| formula | symmetry | theory | result |
|---|---|---|---|
| orthorhombic MgAgGa | Pmma | r2SCAN meta-GGA | E_form -0.12 eV per atom |
| hexagonal Mg6In2Ga | P-62m | r2SCAN meta-GGA | volume-normalized absorption cross section of a small nanosphere in water (400–700 nm) 6.3 μm²/μm³; volume-normalized absorption cross section of a small nanosphere in water (700–1350 nm) 2.3 μm²/μm³ |
| monoclinic RbAl2F7 | P2/m | r2SCAN meta-GGA | nearest-neighbour Al–F distance 1.71 Å; nearest-neighbour Rb–F distance 2.75 Å |
| orthorhombic HfV2B4 | Immm | r2SCAN meta-GGA | real permittivity ε′ at 633 nm 0.64; imaginary dielectric function ε2(633 nm) 21 |
| monoclinic CeInCl4 | C2/c | HSE06 hybrid DFT | maximum absolute local magnetic moment on Ce (atomic-sphere integration) 0.98 Bohr magnetons |
| orthorhombic BaAg2InSn | Imm2 | r2SCAN meta-GGA | mean imaginary dielectric constant ε₂ due to interband transitions at wavelengths of 800 to 2500 nm 22 |
| Ba3Pt2Sn7 | Cmmm | r2SCAN meta-GGA | N(EF) 0.53 per eV per atom |
| IrV2Te6 | C2/m | r2SCAN meta-GGA | E_form -0.38 eV per atom |
| tetragonal Sr2Rh3IrSn4 | P-4m2 | r2SCAN meta-GGA | N(EF) 0.48 per eV per atom |
| hexagonal ZrTa6Sn6 | P6/mmm | r2SCAN meta-GGA | plasma energy 2.78 eV; rms Fermi velocity ⟨v_F²⟩^(1/2) 3.84 ×10⁵ m/s; figure of merit ρ0λ 26.9 ×10⁻¹⁶ Ω m²; smallest principal plasma frequency 2.43 eV; maximum plasma frequency 2.94 eV; resistivity × MFP along the best axis 24.3 ×10⁻¹⁶ Ω m² |
| monoclinic FeRh3Sb8 | P2/m | r2SCAN meta-GGA | computed energy gap including spin-orbit interaction 0.00 eV |
| tetragonal Cu3Au4In | I4/mmm | r2SCAN meta-GGA | E_form -0.08 eV per atom |